DFT results

crystal & symmetry & theory & result \\
\hline
ReK2NCl4 & P4mm & HSE & computed Eg 2.05 eV \\
CdSbO2Br & P21/m & HSE & computed Eg 3.05 eV \\
LaH2S2Cl & P2_1/m & DFT-LDA & attenuation length at a wavelength of 30.4 nm from time-dependent DFT 86.9 nm; attenuation length at a wavelength of 58.4 nm from time-dependent DFT 11.1 nm; 30.4 nm reflectivity calculated with time-dependent DFT 0.50 %; 58.4 nm reflectivity calculated with time-dependent DFT 6.4 %; α⁻¹(30.4 nm)/α⁻¹(58.4 nm) 7.9 \\
MgLiSCl & Pmc2_1 & r²SCAN, for one domain at 0 K & abs(d33) 15.0 pC/N \\